Formula & Symmetry & System & Method & Result \\
\hline
monoclinic Sn$_{2}$S$_{3}$Se & Cm, #8 & freestanding sheet, layer count 2 & r2SCAN+D3(BJ) & mean distance to the nearest neighbour 2.592 Å; height between the outermost atoms 9.131 Å; mean spacing of the layers 6.055 Å \\
monoclinic Sb$_{4}$Se$_{3}$Te$_{3}$ & C2/m, #12 & (0 1 0) slab, d$_{slab}$ = 8.3 Å & DFT (PBE) & mean distance to the nearest neighbour 2.690 Å; distance between the film's outermost nuclei 9.176 Å; shortest distance between two atoms 2.582 Å \\
ZnSnSb$_{2}$ & - & thin film exposing the (110) face, about 9 Å thick, with phosphorus in place of the outermost antimony & DFT (PBEsol) & mean distance to the nearest neighbour 2.499 Å; height between the outermost atoms 6.428 Å; distance from a replaced site to the nearest atom of the rest of the film 2.340 Å \\
In & - & (001) film, about 7 Å thick, with Fe for the outermost In & DFT (PBEsol) & mean distance to the nearest neighbour 2.614 Å; height between the outermost atoms 3.621 Å; distance from a replaced site to the nearest atom of the rest of the film 2.614 Å \\
tetragonal ZrTi$_{3}$N$_{4}$ & P4/mmm, #123 & (1 1 0) slab, d$_{slab}$ = 6.5 Å & DFT (PBEsol) & mean distance to the nearest neighbour 2.060 Å; distance between the film's outermost nuclei 4.605 Å; shortest distance between two atoms 1.954 Å \\
NiAs2 & C2/c & (001) surface, 7.9 Å film & DFT (PBEsol) & mean distance to the nearest neighbour 2.328 Å; distance between the film's outermost nuclei 6.610 Å; shortest distance between two atoms 2.305 Å \\
ZrO2 & P42/nmc & (101) surface, 14.7 Å film & DFT (r2SCAN) & mean distance to the nearest neighbour 2.067 Å; distance between the film's outermost nuclei 13.48 Å; shortest distance between two atoms 2.037 Å \\
trigonal Sb$_{3}$In$_{2}$ & P$\bar{3}$m1, #164 & (10$\bar{1}$1) slab, d$_{slab}$ = 7.1 Å & DFT (PBE) & mean distance to the nearest neighbour 2.955 Å; distance between the film's outermost nuclei 5.907 Å; shortest distance between two atoms 2.802 Å \\
corundum-type V$_{2}$O$_{3}$ & R$\bar{3}$c, #167 & (0001) slab, d$_{slab}$ = 4.8 Å & DFT (PBE) & mean distance to the nearest neighbour 1.835 Å; distance between the film's outermost nuclei 3.635 Å; shortest distance between two atoms 1.800 Å \\
L10 MnGa & P4/mmm & (110) surface, 13.4 Å film & DFT (PBE) & mean distance to the nearest neighbour 2.630 Å; distance between the film's outermost nuclei 11.94 Å; shortest distance between two atoms 2.610 Å \\
anti-NiAs-type NbN & - & (10$\bar{1}$0) slab, d$_{slab}$ = 10.2 Å & DFT (PBEsol) & mean distance to the nearest neighbour 2.150 Å; distance between the film's outermost nuclei 9.008 Å; shortest distance between two atoms 2.116 Å \\
BN & P-6m2 & sheet, 3 layers & rev-vdW-DF2 & mean distance to the nearest neighbour 1.449 Å; height between the outermost atoms 6.542 Å; mean spacing of the layers 3.271 Å \\
trigonal Ni$_{2}$Ga$_{3}$ & P$\bar{3}$m1, #164 & (0001) slab, d$_{slab}$ = 4.9 Å & DFT (PBE) & mean distance to the nearest neighbour 2.502 Å; distance between the film's outermost nuclei 3.429 Å; shortest distance between two atoms 2.492 Å \\
hexagonal WSi$_{2}$ & - & (0001) slab, d$_{slab}$ = 6.6 Å & DFT (PBE) & mean distance to the nearest neighbour 2.533 Å; distance between the film's outermost nuclei 4.574 Å; shortest distance between two atoms 2.451 Å \\
ZrTiSi2 & Pmn21 & (100) surface, 3.7 Å film & DFT (PBE) & mean distance to the nearest neighbour 2.523 Å; distance between the film's outermost nuclei 2.112 Å; shortest distance between two atoms 2.410 Å \\
orthorhombic ZrNb$_{2}$ & Fmmm, #69 & (0 1 0) slab, d$_{slab}$ = 19.7 Å & DFT (PBE) & mean distance to the nearest neighbour 2.821 Å; distance between the film's outermost nuclei 17.47 Å; shortest distance between two atoms 2.719 Å \\